DFT results

We ran PET-MAD, harmonic, on a structure that the potential relaxed and DFT didn't on Ca3ZrO5 (C2/m) and found that its wavenumber of the lowest-lying q = 0 optical phonon computed with an ML potential (negative for an unstable mode) is 82 cm⁻¹, its maximum phonon frequency at Γ from a machine-learned interatomic potential (no NAC) is 619 cm⁻¹, its lowest phonon frequency at cell-doubling wavevectors from a machine-learning potential (negative if imaginary) is 48 cm⁻¹, its MLIP minimum phonon frequency ω_min (negative if imaginary, otherwise 0) is 0 cm⁻¹, its highest phonon frequency from a machine-learned interatomic potential is 658 cm⁻¹ and its average phonon frequency from a machine-learning interatomic potential is 318 cm⁻¹. We ran PET-MAD, harmonic, on a structure that the potential relaxed and DFT didn't on Ba2O3Sn (P-3, no. 147) and found that its wavenumber of the lowest-lying q = 0 optical phonon computed with an ML potential (negative for an unstable mode) is -17 cm⁻¹, its maximum phonon frequency at Γ from a machine-learned interatomic potential (no NAC) is 613 cm⁻¹, its lowest phonon frequency at cell-doubling wavevectors from a machine-learning potential (negative if imaginary) is -50 cm⁻¹, its MLIP minimum phonon frequency ω_min (negative if imaginary, otherwise 0) is -50 cm⁻¹ and its highest phonon frequency from a machine-learned interatomic potential is 618 cm⁻¹. When O7Ru2W (P2_1, no. 4) is calculated with PET-OMat, harmonic, on a structure that the potential relaxed and DFT didn't, the wavenumber of the lowest-lying q = 0 optical phonon computed with an ML potential (negative for an unstable mode) is 27 cm⁻¹, the maximum phonon frequency at Γ from a machine-learned interatomic potential (no NAC) is 989 cm⁻¹, the lowest phonon frequency at cell-doubling wavevectors from a machine-learning potential (negative if imaginary) is 14 cm⁻¹, the MLIP minimum phonon frequency ω_min (negative if imaginary, otherwise 0) is 0 cm⁻¹, the highest phonon frequency from a machine-learned interatomic potential is 1018 cm⁻¹ and the average phonon frequency from a machine-learning interatomic potential is 390 cm⁻¹. When BaBi2Si (P2_1, no. 4) is calculated with a learned potential, harmonic, on a structure that the potential relaxed and DFT didn't, the wavenumber of the lowest-lying q = 0 optical phonon computed with an ML potential (negative for an unstable mode) is 5 cm⁻¹, the maximum phonon frequency at Γ from a machine-learned interatomic potential (no NAC) is 561 cm⁻¹, the lowest phonon frequency at cell-doubling wavevectors from a machine-learning potential (negative if imaginary) is 2 cm⁻¹, the MLIP minimum phonon frequency ω_min (negative if imaginary, otherwise 0) is 0 cm⁻¹, the highest phonon frequency from a machine-learned interatomic potential is 561 cm⁻¹ and the average phonon frequency from a machine-learning interatomic potential is 133 cm⁻¹. When GaSi5 (P-3m1) is calculated with PET-MAD, harmonic, on a structure that the potential relaxed and DFT didn't, the wavenumber of the lowest-lying q = 0 optical phonon computed with an ML potential (negative for an unstable mode) is 11 cm⁻¹, the maximum phonon frequency at Γ from a machine-learned interatomic potential (no NAC) is 510 cm⁻¹, the lowest phonon frequency at cell-doubling wavevectors from a machine-learning potential (negative if imaginary) is 6 cm⁻¹, the MLIP minimum phonon frequency ω_min (negative if imaginary, otherwise 0) is 0 cm⁻¹, the highest phonon frequency from a machine-learned interatomic potential is 510 cm⁻¹ and the average phonon frequency from a machine-learning interatomic potential is 296 cm⁻¹. We ran PET-OMat, harmonic, on a structure that the potential relaxed and DFT didn't on Y2NiSnSe6 (P21/c) and found that its wavenumber of the lowest-lying q = 0 optical phonon computed with an ML potential (negative for an unstable mode) is 59 cm⁻¹, its maximum phonon frequency at Γ from a machine-learned interatomic potential (no NAC) is 234 cm⁻¹, its lowest phonon frequency at cell-doubling wavevectors from a machine-learning potential (negative if imaginary) is 39 cm⁻¹, its MLIP minimum phonon frequency ω_min (negative if imaginary, otherwise 0) is 0 cm⁻¹, its highest phonon frequency from a machine-learned interatomic potential is 234 cm⁻¹ and its average phonon frequency from a machine-learning interatomic potential is 127 cm⁻¹. When AgAsSe3 (Cmce, no. 64) is calculated with PET-MAD, harmonic, on a structure that the potential relaxed and DFT didn't, the wavenumber of the lowest-lying q = 0 optical phonon computed with an ML potential (negative for an unstable mode) is 19 cm⁻¹, the maximum phonon frequency at Γ from a machine-learned interatomic potential (no NAC) is 284 cm⁻¹, the lowest phonon frequency at cell-doubling wavevectors from a machine-learning potential (negative if imaginary) is 13 cm⁻¹, the MLIP minimum phonon frequency ω_min (negative if imaginary, otherwise 0) is 0 cm⁻¹, the highest phonon frequency from a machine-learned interatomic potential is 288 cm⁻¹ and the average phonon frequency from a machine-learning interatomic potential is 122 cm⁻¹. We ran PET-OMat, harmonic, on a structure that the potential relaxed and DFT didn't on GeV2S5 (P-4m2) and found that its wavenumber of the lowest-lying q = 0 optical phonon computed with an ML potential (negative for an unstable mode) is 27 cm⁻¹, its maximum phonon frequency at Γ from a machine-learned interatomic potential (no NAC) is 467 cm⁻¹, its lowest phonon frequency at cell-doubling wavevectors from a machine-learning potential (negative if imaginary) is 12 cm⁻¹, its MLIP minimum phonon frequency ω_min (negative if imaginary, otherwise 0) is 0 cm⁻¹, its highest phonon frequency from a machine-learned interatomic potential is 467 cm⁻¹ and its average phonon frequency from a machine-learning interatomic potential is 237 cm⁻¹. When Nb3S6Sb (P6_3/mcm, no. 193) (element: Sb) is calculated with PET-MAD, harmonic, on a structure that the potential relaxed and DFT didn't, the wavenumber of the lowest-lying q = 0 optical phonon computed with an ML potential (negative for an unstable mode) is 51 cm⁻¹, the maximum phonon frequency at Γ from a machine-learned interatomic potential (no NAC) is 378 cm⁻¹, the lowest phonon frequency at cell-doubling wavevectors from a machine-learning potential (negative if imaginary) is 34 cm⁻¹, the MLIP minimum phonon frequency ω_min (negative if imaginary, otherwise 0) is 0 cm⁻¹, the highest phonon frequency from a machine-learned interatomic potential is 378 cm⁻¹ and the average phonon frequency from a machine-learning interatomic potential is 238 cm⁻¹. When ordered FeSn0.5Ge0.5 (P3m1, no. 156) is calculated with PET-OMat, harmonic, on a structure that the potential relaxed and DFT didn't, the wavenumber of the lowest-lying q = 0 optical phonon computed with an ML potential (negative for an unstable mode) is 7 cm⁻¹, the maximum phonon frequency at Γ from a machine-learned interatomic potential (no NAC) is 333 cm⁻¹, the lowest phonon frequency at cell-doubling wavevectors from a machine-learning potential (negative if imaginary) is 3 cm⁻¹, the MLIP minimum phonon frequency ω_min (negative if imaginary, otherwise 0) is 0 cm⁻¹, the highest phonon frequency from a machine-learned interatomic potential is 333 cm⁻¹ and the average phonon frequency from a machine-learning interatomic potential is 171 cm⁻¹. We ran PET-MAD, harmonic, on a structure that the potential relaxed and DFT didn't on AlNi2W (P-1, no. 2) and found that its wavenumber of the lowest-lying q = 0 optical phonon computed with an ML potential (negative for an unstable mode) is 9 cm⁻¹, its maximum phonon frequency at Γ from a machine-learned interatomic potential (no NAC) is 440 cm⁻¹, its lowest phonon frequency at cell-doubling wavevectors from a machine-learning potential (negative if imaginary) is 5 cm⁻¹, its MLIP minimum phonon frequency ω_min (negative if imaginary, otherwise 0) is 0 cm⁻¹, its highest phonon frequency from a machine-learned interatomic potential is 441 cm⁻¹ and its average phonon frequency from a machine-learning interatomic potential is 206 cm⁻¹. When AlC3N5 (Pnma, no. 62) is calculated with PET-MAD, harmonic, on a structure that the potential relaxed and DFT didn't, the wavenumber of the lowest-lying q = 0 optical phonon computed with an ML potential (negative for an unstable mode) is 35 cm⁻¹, the maximum phonon frequency at Γ from a machine-learned interatomic potential (no NAC) is 1594 cm⁻¹, the lowest phonon frequency at cell-doubling wavevectors from a machine-learning potential (negative if imaginary) is 18 cm⁻¹, the MLIP minimum phonon frequency ω_min (negative if imaginary, otherwise 0) is 0 cm⁻¹, the highest phonon frequency from a machine-learned interatomic potential is 1594 cm⁻¹ and the average phonon frequency from a machine-learning interatomic potential is 754 cm⁻¹. We ran PET-OMat, harmonic, on a structure that the potential relaxed and DFT didn't on Cu2O6RhTi (Cccm, no. 66) and found that its wavenumber of the lowest-lying q = 0 optical phonon computed with an ML potential (negative for an unstable mode) is -67 cm⁻¹, its maximum phonon frequency at Γ from a machine-learned interatomic potential (no NAC) is 720 cm⁻¹, its lowest phonon frequency at cell-doubling wavevectors from a machine-learning potential (negative if imaginary) is -47 cm⁻¹, its MLIP minimum phonon frequency ω_min (negative if imaginary, otherwise 0) is -67 cm⁻¹ and its highest phonon frequency from a machine-learned interatomic potential is 755 cm⁻¹. We ran PET-MAD, harmonic, on a structure that the potential relaxed and DFT didn't on NiIn2O5 (C2/m) and found that its wavenumber of the lowest-lying q = 0 optical phonon computed with an ML potential (negative for an unstable mode) is 117 cm⁻¹, its maximum phonon frequency at Γ from a machine-learned interatomic potential (no NAC) is 681 cm⁻¹, its lowest phonon frequency at cell-doubling wavevectors from a machine-learning potential (negative if imaginary) is 70 cm⁻¹, its MLIP minimum phonon frequency ω_min (negative if imaginary, otherwise 0) is 0 cm⁻¹, its highest phonon frequency from a machine-learned interatomic potential is 703 cm⁻¹ and its average phonon frequency from a machine-learning interatomic potential is 378 cm⁻¹. We ran PET-MAD, harmonic, on a structure that the potential relaxed and DFT didn't on La2NbO5 (C2/m) and found that its wavenumber of the lowest-lying q = 0 optical phonon computed with an ML potential (negative for an unstable mode) is 99 cm⁻¹, its maximum phonon frequency at Γ from a machine-learned interatomic potential (no NAC) is 680 cm⁻¹, its lowest phonon frequency at cell-doubling wavevectors from a machine-learning potential (negative if imaginary) is 53 cm⁻¹, its MLIP minimum phonon frequency ω_min (negative if imaginary, otherwise 0) is 0 cm⁻¹, its highest phonon frequency from a machine-learned interatomic potential is 680 cm⁻¹ and its average phonon frequency from a machine-learning interatomic potential is 289 cm⁻¹. We ran PET-OMat, harmonic, on a structure that the potential relaxed and DFT didn't on ordered In0.5Ga0.5VO3 (C2/m, no. 12) and found that its wavenumber of the lowest-lying q = 0 optical phonon computed with an ML potential (negative for an unstable mode) is 64 cm⁻¹, its maximum phonon frequency at Γ from a machine-learned interatomic potential (no NAC) is 688 cm⁻¹, its lowest phonon frequency at cell-doubling wavevectors from a machine-learning potential (negative if imaginary) is 33 cm⁻¹, its MLIP minimum phonon frequency ω_min (negative if imaginary, otherwise 0) is 0 cm⁻¹, its highest phonon frequency from a machine-learned interatomic potential is 688 cm⁻¹ and its average phonon frequency from a machine-learning interatomic potential is 357 cm⁻¹. When O5RhSr3 (P4/mbm, no. 127) is calculated with PET-OMat, harmonic, on a structure that the potential relaxed and DFT didn't, the wavenumber of the lowest-lying q = 0 optical phonon computed with an ML potential (negative for an unstable mode) is 68 cm⁻¹, the maximum phonon frequency at Γ from a machine-learned interatomic potential (no NAC) is 664 cm⁻¹, the lowest phonon frequency at cell-doubling wavevectors from a machine-learning potential (negative if imaginary) is 41 cm⁻¹, the MLIP minimum phonon frequency ω_min (negative if imaginary, otherwise 0) is 0 cm⁻¹, the highest phonon frequency from a machine-learned interatomic potential is 664 cm⁻¹ and the average phonon frequency from a machine-learning interatomic potential is 258 cm⁻¹. When Na4SSe4W (P2_1, no. 4) is calculated with PET-OMat, harmonic, on a structure that the potential relaxed and DFT didn't, the wavenumber of the lowest-lying q = 0 optical phonon computed with an ML potential (negative for an unstable mode) is -20 cm⁻¹, the maximum phonon frequency at Γ from a machine-learned interatomic potential (no NAC) is 456 cm⁻¹, the lowest phonon frequency at cell-doubling wavevectors from a machine-learning potential (negative if imaginary) is -18 cm⁻¹, the MLIP minimum phonon frequency ω_min (negative if imaginary, otherwise 0) is -20 cm⁻¹ and the highest phonon frequency from a machine-learned interatomic potential is 459 cm⁻¹. When BaLaO5Sb (Pnma, no. 62) is calculated with PET-MAD, harmonic, on a structure that the potential relaxed and DFT didn't, the wavenumber of the lowest-lying q = 0 optical phonon computed with an ML potential (negative for an unstable mode) is 52 cm⁻¹, the maximum phonon frequency at Γ from a machine-learned interatomic potential (no NAC) is 704 cm⁻¹, the lowest phonon frequency at cell-doubling wavevectors from a machine-learning potential (negative if imaginary) is 30 cm⁻¹, the MLIP minimum phonon frequency ω_min (negative if imaginary, otherwise 0) is 0 cm⁻¹, the highest phonon frequency from a machine-learned interatomic potential is 710 cm⁻¹ and the average phonon frequency from a machine-learning interatomic potential is 301 cm⁻¹. When GeIn (P2_1/m, no. 11) is calculated with PET-MAD, harmonic, on a structure that the potential relaxed and DFT didn't, the wavenumber of the lowest-lying q = 0 optical phonon computed with an ML potential (negative for an unstable mode) is 5 cm⁻¹, the maximum phonon frequency at Γ from a machine-learned interatomic potential (no NAC) is 287 cm⁻¹, the lowest phonon frequency at cell-doubling wavevectors from a machine-learning potential (negative if imaginary) is -17 cm⁻¹, the MLIP minimum phonon frequency ω_min (negative if imaginary, otherwise 0) is -17 cm⁻¹ and the highest phonon frequency from a machine-learned interatomic potential is 287 cm⁻¹. We ran PET-MAD, harmonic, on a structure that the potential relaxed and DFT didn't on O2SeZn3 (P2_1, no. 4) and found that its wavenumber of the lowest-lying q = 0 optical phonon computed with an ML potential (negative for an unstable mode) is 23 cm⁻¹, its maximum phonon frequency at Γ from a machine-learned interatomic potential (no NAC) is 600 cm⁻¹, its lowest phonon frequency at cell-doubling wavevectors from a machine-learning potential (negative if imaginary) is 11 cm⁻¹, its MLIP minimum phonon frequency ω_min (negative if imaginary, otherwise 0) is 0 cm⁻¹, its highest phonon frequency from a machine-learned interatomic potential is 611 cm⁻¹ and its average phonon frequency from a machine-learning interatomic potential is 261 cm⁻¹. We ran PET-MAD, harmonic, on a structure that the potential relaxed and DFT didn't on Au3P2Y (C2/m, no. 12) and found that its wavenumber of the lowest-lying q = 0 optical phonon computed with an ML potential (negative for an unstable mode) is 54 cm⁻¹, its maximum phonon frequency at Γ from a machine-learned interatomic potential (no NAC) is 325 cm⁻¹, its lowest phonon frequency at cell-doubling wavevectors from a machine-learning potential (negative if imaginary) is 19 cm⁻¹, its MLIP minimum phonon frequency ω_min (negative if imaginary, otherwise 0) is 0 cm⁻¹, its highest phonon frequency from a machine-learned interatomic potential is 344 cm⁻¹ and its average phonon frequency from a machine-learning interatomic potential is 152 cm⁻¹. When O5TaY2 (C2/m, no. 12) is calculated with PET-MAD, harmonic, on a structure that the potential relaxed and DFT didn't, the wavenumber of the lowest-lying q = 0 optical phonon computed with an ML potential (negative for an unstable mode) is 111 cm⁻¹, the maximum phonon frequency at Γ from a machine-learned interatomic potential (no NAC) is 745 cm⁻¹, the lowest phonon frequency at cell-doubling wavevectors from a machine-learning potential (negative if imaginary) is 46 cm⁻¹, the MLIP minimum phonon frequency ω_min (negative if imaginary, otherwise 0) is 0 cm⁻¹, the highest phonon frequency from a machine-learned interatomic potential is 745 cm⁻¹ and the average phonon frequency from a machine-learning interatomic potential is 333 cm⁻¹. We ran PET-MAD, harmonic, on a structure that the potential relaxed and DFT didn't on CCu2Te3 (P2_1/m, no. 11) and found that its wavenumber of the lowest-lying q = 0 optical phonon computed with an ML potential (negative for an unstable mode) is 7 cm⁻¹, its maximum phonon frequency at Γ from a machine-learned interatomic potential (no NAC) is 1611 cm⁻¹, its lowest phonon frequency at cell-doubling wavevectors from a machine-learning potential (negative if imaginary) is 3 cm⁻¹, its MLIP minimum phonon frequency ω_min (negative if imaginary, otherwise 0) is 0 cm⁻¹, its highest phonon frequency from a machine-learned interatomic potential is 1636 cm⁻¹ and its average phonon frequency from a machine-learning interatomic potential is 240 cm⁻¹.